First-principles data

| Formula | System | Method | Remark | Result |
|---|---|---|---|---|
| SiO$_2$/Si(001) | Si dangling bond (backed by three Si, a model of the Pb1 centre) with added O near the interface, 0.7 Å from interface 2 on the Si side | HSE06 | one site in one model; the site was built around H, so may be tight; a lower structure may be missing; the passivant also bonds to other atoms; the defect moves or rebonds away from this site; a nearby site is lower; not checked against measurements | binding energy (positive if bound) relative to a free O atom (charge 0 before and after) 5.63 eV; binding energy (positive if bound) relative to a free O atom (Fermi level at mid-gap of Si) 5.63 eV; binding energy (positive if bound) relative to a free O atom (Fermi level at the CBM of Si) 5.45 eV |
| extra O atom at the dangling bond of a Si atom bound to three C atoms near the interface of SiO$_2$ on the (0001) and (000-1) faces of 4H-SiC | interface 1 (SiO$_2$ on the silicon face, (0001), of 4H-SiC), 0.8 Å into the 4H-SiC | r2SCAN | one site in one model; the site was built around H, so may be tight; a lower structure may be missing; not checked against measurements | binding energy (positive if bound) relative to a free O atom (charge 0 before and after) 4.71 eV |
| Ga dangling bond (backed by three N) with added O near the interface of SiO2 on the polar faces of GaN | depth 0.6 Å in the GaN, Ga-polar (0001) face against SiO$_2$, interface 1 | HSE06 | one site in one model; the site was built around H, so may be tight; a lower structure may be missing; the passivant also bonds to other atoms; a nearby site is lower; a lower state of another sort isn't counted; not checked against measurements | binding energy (positive if bound) relative to a free O atom (charge +1 before and after) 2.11 eV; binding energy (positive if bound) relative to a free O atom (Fermi level at the VBM of GaN) 2.11 eV |
| a Si dangling bond (backed by three N) with added O near the interface of SiO2 on Si3N4 | 2.0 Å into the amorphous Si3N4 from interface 1 | HSE06 | one site in one model; the site was built around H, so may be tight; a lower structure may be missing; the defect moves or rebonds away from this site; not checked against measurements | binding energy (positive if bound) relative to a free O atom (charge 0 before and after) 5.50 eV; binding energy (positive if bound) relative to a free O atom (charge -1 before and after) 7.23 eV; binding energy (positive if bound) relative to a free O atom (Fermi level at the VBM of amorphous Si3N4) 4.39 eV; binding energy (positive if bound) relative to a free O atom (Fermi level at mid-gap of amorphous Si3N4) 6.67 eV; binding energy (positive if bound) relative to a free O atom (Fermi level at the CBM of amorphous Si3N4) 7.23 eV |
| Si_3≡Si• + O near the HfO$_2$/Si(001) interface | depth 0.6 Å in the Si, upper (001) face against HfO$_2$, interface 1 | r2SCAN | one site in one model; the site was built around H, so may be tight; a lower structure may be missing; the passivant also bonds to other atoms; not checked against measurements | binding energy (positive if bound) relative to a free O atom (charge -1 before and after) 6.61 eV; binding energy (positive if bound) relative to a free O atom (Fermi level at the VBM of Si) 5.98 eV; binding energy (positive if bound) relative to a free O atom (Fermi level at mid-gap of Si) 6.36 eV; binding energy (positive if bound) relative to a free O atom (Fermi level at the CBM of Si) 6.61 eV |